Simulation summary

BiInS in C2/m, No. 12
functional: DFT (r2SCAN)
electron effective mass for density of states calculations: 0.27 m₀
hole density-of-states effective mass: 1.22 m₀
average hole effective mass (r2SCAN): 0.35 m₀
minimum energy separation to the next conduction band for states near the CBM: 0.73 eV
minimum directional electron effective mass: 0.11 m₀
electron effective mass in the heaviest direction: 0.45 m₀